Task: estimate the AMSET (r2SCAN's bands fitted to HSE06's, with spin-orbit coupling) result for MoSeS (P63mc) (temperature: 300, bands: hse06, carriers: holes, doping: 19).
Answer: intrinsic hole–polar-phonon scattering rate at 300 K 1.7 per ps and AMSET-predicted Seebeck coefficient α at nh = 10¹⁹ cm⁻³ and T = 300 K 289 μV/K